rev-vdW-DF2 run on monoclinic NbW3S2Se6 [Pm, monoclinic] (remark: doubtful: it includes the strain energy of another functional's geometry) finished: formation enthalpy = -0.71 eV per atom